Computed values

[PBEsol] Sb2Se2Te, sheet (remark: doubtful): VBM depth below vacuum = 5.45 eV
[PBEsol] molybdenum disulphide (MoS2), isolated sheet, uniaxial Δa/a0 = +1.5%, with a the shortest lattice vector: VBM depth below vacuum = 5.85 eV
[r2SCAN] palladium ditelluride (PdTe2), isolated sheet, in-plane strain: -2%, biaxial: VBM depth below vacuum = 5.25 eV
[MS2] molybdenum ditelluride (MoTe2), isolated sheet, in-plane strain: +1%, biaxial: VBM depth below vacuum = 5.04 eV
[revTPSS] GeSb2Se4, isolated sheet (remark: doubtful): VBM depth below vacuum = 4.81 eV
[rSCAN] V2MoO8, sheet, +1% uniaxial strain along a shortest lattice vector, other dimensions held (remark: doubtful): VBM depth below vacuum = 8.80 eV
[HSE06@PBE] WMoO4, isolated sheet: VBM depth below vacuum = 6.85 eV
[PBE+D2] CaI2, sheet: VBM depth below vacuum = 6.64 eV
[r2SCAN] lead selenide (PbSe), isolated sheet: VBM depth below vacuum = 4.50 eV
[HSE06] GeBiSbTe4, sheet, +2% uniaxial strain in its plane, at right angles to a shortest lattice vector (remark: doubtful): VBM depth below vacuum = 5.54 eV
[optB86b-vdW] Bi2Sc2SeTe5, sheet (remark: doubtful): VBM depth below vacuum = 5.40 eV
[PBE+SOC] CdBi2Se4, isolated sheet, constrained to the PbBi2Se4 lattice: VBM depth below vacuum = 5.74 eV
[PBE] Cd2SSe, sheet (remark: doubtful): VBM depth below vacuum = 4.86 eV
[HSE06@PBE] Hf2Pt2Se3S5, isolated sheet, in-plane strain: +0.75%, biaxial: VBM depth below vacuum = 6.19 eV
[PBE+D3] germanium monosulfide (GeS), isolated sheet, uniaxial Δa/a0 = -0.75%, with a the shortest lattice vector: VBM depth below vacuum = 5.12 eV
[LDA] Mo3SSe3Te2, sheet, -0.5% biaxial strain in its plane (remark: doubtful): VBM depth below vacuum = 5.33 eV
[PBE+D3] MgPbO2, sheet, -1.5% biaxial strain in its plane (remark: doubtful): VBM depth below vacuum = 3.80 eV
[PBEsol] MnBi2Te4, sheet: VBM depth below vacuum = 4.66 eV
[revTPSS] Hf2Se3S, isolated sheet: VBM depth below vacuum = 5.64 eV
[LDA] Cu2MnBr6, isolated sheet: VBM depth below vacuum = 5.98 eV
[r2SCAN] Al3TeSeS, isolated sheet: VBM depth below vacuum = 5.88 eV
[PW91] indium monosulfide (InS), isolated sheet, in-plane strain: -0.5%, biaxial: VBM depth below vacuum = 5.78 eV
[PBE0@PBE] Pt3TeS2Se3, sheet, -1% biaxial strain in its plane: VBM depth below vacuum = 6.32 eV
[LDA] ScBCO, isolated sheet (remark: doubtful): VBM depth below vacuum = 4.81 eV
[AM05] AlSbTe3, sheet (remark: doubtful): VBM depth below vacuum = 4.39 eV
[r²SCAN+rVV10] InCr2FeO4Cl4, isolated sheet (remark: not the ground state; doubtful): VBM depth below vacuum = 6.51 eV
[revPBE] WS2, sheet: VBM depth below vacuum = 5.64 eV
[PBE] tungsten diselenide (WSe2), isolated sheet: VBM depth below vacuum = 5.05 eV
[MS2] WMoS4, isolated sheet, in-plane uniaxial ε = +2%, ⊥ shortest lattice translation, other dimensions kept constant: VBM depth below vacuum = 5.92 eV
[vdW-DF-cx] Tl4O3, isolated sheet, in-plane strain: -2%, biaxial: VBM depth below vacuum = 4.29 eV
[HSEsol] chromium(III) chloride (CrCl3), isolated sheet, constrained to the CrBr3 lattice: VBM depth below vacuum = 8.57 eV
[PBE] Mg2Cd2I5Cl3, isolated sheet, in-plane strain: +2%, biaxial: VBM depth below vacuum = 6.23 eV